| Compound | Symmetry | Method | Remark | Formation energy per atom [eV per atom] |
|---|---|---|---|---|
| Ge4Si | I-4m2 | PBEsol | doubtful: it includes the strain energy of another functional's geometry | 0.02 |
| ScGaN2 | Fd-3m | LDA | doubtful: it includes the strain energy of another functional's geometry | -1.34 |
| LaYSc2O6 | Pm | SCAN | doubtful: it includes the strain energy of another functional's geometry | -3.78 |
| BaYMn2O5 | P4/nmm | PBE+U | - | -2.82 |
| Na2ZrWCl6 | P-3m1, #164 | r2SCAN | doubtful: it includes the strain energy of another functional's geometry | -1.33 |
| Hf8Al4CN3 | P-3m1 | r2SCAN | - | -1.12 |
| HfSiC2 | P63mc, #186 | LAK | doubtful: it includes the strain energy of another functional's geometry | -0.15 |
| CaAlSiH | P3m1, #156 | optB88-vdW | - | -0.49 |